According to DLPNO-CCSD(T)/CBS//B3LYP-D4 plus ωB97M-V/SMD solvation, HO₂⁻ cleavage of the Si–N bond in Si(NH₂)(OH)₂–NH₂ (Si3N4 cluster model) in aqueous solution, without O–O bond scission (associative attack at 1 molar etchant, with 3 more water molecules included explicitly) (remark: this method missed its lab check; the change with temperature is unreliable; ωB97M-V's Si-N barriers are far below those from measured etch rates) has a decadic logarithm of the Eyring–Polanyi rate per bond in s⁻¹ at 80 °C with etchant at 1 mol dm⁻³ of 6.3.

According to LAK on r2SCAN geometries, an O atom (bonded to 4 Zn at 1.96 to 2.04 Å) (the higher in coupling of 2 such) in amorphous In-Zn oxide (In:Zn = 1:5) (defect-free, quenched sample 5) (remark: such values missed their lab check; a learned potential made the glass) has a C_Q(¹⁷O) of -2.47 MHz.